First-principles data

When N incorporated on the O sublattice (N_O) (1-fold site) in MoPO5 (space group P4/n) (5% N) is calculated with DFT-r2SCAN, the lattice constant a is 6.247 Å, the lattice constant c is 4.212 Å, the mean distance from the doped site to its nearest neighbour is 1.658 Å and the change in volume per atom is 0.790 %. We ran vdW-DF2 on IrCoGe2(110) surface (space group P4/mmm) (6.2 Å film) and found that its net moment is 0.1 μB per atom. We ran AM05 on Al incorporated on the Sn sublattice (Al_Sn) (site 1 of 2) in Sn2Si5CGe6 (space group P1) (1 in 6) and found that its computed widest gap near the Fermi level is 0.395 eV and its computed gap between filled and empty levels is 0.000 eV. When a neutral interstitial O atom (O_i) in B6PAs3Sb2 (space group P3m1) (48-atom cell) is calculated with DFT-HSE06, the computed widest gap near the Fermi level is 0.666 eV and the computed gap between filled and empty levels is 0.666 eV. When a neutral Pt vacancy in Pt4Pd5Ge4 (space group P-1) (26-atom cell, from the pure elements) is calculated with DFT-HSE06 (remark: doubtful: it includes the strain energy of another functional's geometry), the defect formation energy is 1.1 eV. We ran DFT-PBEsol on HoAgTe2 (space group P-42_1m) and found that its density of states within about 0.2 eV of the Fermi level is 1.237 states/eV per atom, its spin polarisation near the Fermi level is -84.44 % and its largest spin moment on one atom is 3.668 μB. When Ga2Te4S (space group C2/m) is calculated with r²SCAN+D3(BJ) (remark: doubtful: the cell and its end members may not have kept one structure), the energy of mixing from Ga2Te5 and Ga2S5 in the C2/m structure is 120.5 meV/atom. We ran DFT-HSE06 on the (11-20) surface of MgZn2O3 (space group P-3m1) (9.0 Å film) and found that its electron affinity is 3.5 eV. When Zr3CAs (space group Cmcm) is calculated with optPBE-vdW, the density of states within about 0.4 eV of the Fermi level is 0.448 states/eV per atom. We ran OFR2 on Bi incorporated on the Sr sublattice (Bi_Sr) in cubic double perovskite strontium aluminum tantalate (1 in 8) and found that its computed widest gap near the Fermi level is 2.686 eV and its computed gap between filled and empty levels is 0.608 eV. We ran DFT (LDA) on BaAu2SnSb(100) surface (space group I-4m2) (4.7 Å film) and found that its density of states within about 0.2 eV of the Fermi level is 0.661 states/eV per atom. We ran r²SCAN+rVV10 on P incorporated on the N sublattice (P_N) (site 2 of 2) in ordered Hf3.5Ti0.5C3N (space group Cm) (1 in 4) and found that its density of states within about 0.4 eV of the Fermi level is 0.142 states/eV per atom. When N incorporated on the O sublattice (N_O) (site 1 of 3) in SrNb2O6 (strontium metaniobate) (space group C2/m) (1 in 18) is calculated with DFT (LDA), the net spin moment of the cell is 1 μB and the largest spin moment on one atom is 0.610 μB. When a neutral vacancy on the O sublattice (V_O) (2-fold site) in EuSeO3Cl (space group Pnma) (24-atom cell) is calculated with DFT-PBEsol, the mean outward shift of the defect site's first shell of neighbours is 0.108 Å and the largest shift of a host atom is 0.459 Å. We ran MACE-MPA-0+D3(BJ) (machine-learned potential) on Ni substituting for Ta in TaTe4 (space group C2/c) (1 in 6) (remark: doubtful: it relaxed to a cell whose proportions differ from the given one's by over 8%) and found that its substitution energy is 2.2 eV. When Mg2AgInSe4 (space group I-42m) is calculated with DFT-r2SCAN, the hole mass (harmonic mean over directions) is 0.443 m_e, the shear modulus (Hill average) is 15.60 GPa, the Young's modulus (Hill average) is 42.42 GPa, the elastic constant C11 is 63.85 GPa, the elastic constant C12 is 45.29 GPa and the elastic constant C13 is 44.39 GPa. When a neutral Cu interstitial in BaRuSbO6 (space group P312) (27-atom cell) is calculated with rMS-RPBEl, the net spin moment of the cell is 8 μB and the largest spin moment on one atom is 1.612 μB. We ran DFT-PBEsol on Hf2TiRu2NiGa2Al (space group Pm) and found that its energy of formation is -0.6 eV per atom. We ran DFT-HSE06 on a neutral vacancy on the Si sublattice (V_Si) (site 2 of 5) in Ge4Si5C3 (space group P3m1) (48-atom cell, from the pure elements) (remark: doubtful: it includes the strain energy of another functional's geometry) and found that its defect formation energy is 3.5 eV. We ran DFT-r2SCAN on In5S7(110) surface (space group C2/m) (3.6 Å film) and found that its surface energy is 0.4 J/m². We ran DFT (LDA) on U2Ir2Sn (space group P4/mbm) and found that its density of states within about 0.4 eV of the Fermi level is 2.261 states/eV per atom, its spin polarisation near the Fermi level is 39.30 % and its largest spin moment on one atom is 0.792 μB. When FeAs4(001) surface (space group C2/m) (9.3 Å film) is calculated with DFT-PBEsol, the surface energy is 1.3 J/m². When Ru3Ga2Al(010) surface (space group Cmmm) (19.0 Å film) is calculated with DFT-HSE06, the work function is 4.7 eV. When SrMgPdSi2(100) surface (space group I-4m2) (8.5 Å film) is calculated with DFT-r2SCAN, the mean distance to the nearest neighbour is 2.594 Å, the distance between the film's outermost nuclei is 6.523 Å and the shortest distance between two atoms is 2.303 Å. We ran vdW-DF3-opt1 on CaAg2Zn2 (space group I4/mmm) (remark: doubtful: it includes the strain energy of another functional's geometry) and found that its energy of formation is -0.2 eV per atom. When Ba3Os2RuRh3P6 (space group F222) is calculated with DFT-HSE06, the energy of formation is -1.1 eV per atom. When Ge2Si5C5 (space group P3m1) is calculated with DFT-HSE06, the density of states within about 0.4 eV of the Fermi level is 0.086 states/eV per atom. When Sc incorporated on the Y sublattice (Sc_Y) (6-fold site) in YNi3Ga2 (space group P6/mmm) (1 in 6) is calculated with r²SCAN+rVV10, the density of states within about 0.4 eV of the Fermi level is 0.516 states/eV per atom. When PdNb2S6 (space group C2/m) is calculated with mBEEF, the density of states within about 0.4 eV of the Fermi level is 0.114 states/eV per atom. We ran EV93 on the (010) surface of Cu5Sb (space group C2/m) (7.5 Å film) and found that its work function is 3.8 eV. When TiTa5W6 (space group Immm) is calculated with MACE-MPA-0 (machine-learned potential), the shear modulus (Hill average) is 83.64 GPa, the Young's modulus (Hill average) is 226.7 GPa, the Poisson's ratio (Hill average) is 0.355, the longitudinal speed of sound in a polycrystal is 4.715 km/s, the transverse speed of sound in a polycrystal is 2.233 km/s and the elastic Debye temperature is 291.1 K. We ran rev-vdW-DF2 on a two-dimensional crystal of PtS2 (platinum(IV) sulfide) (space group P6_3mc) (2 layers) (remark: doubtful) and found that its ionization potential is 6.1 eV.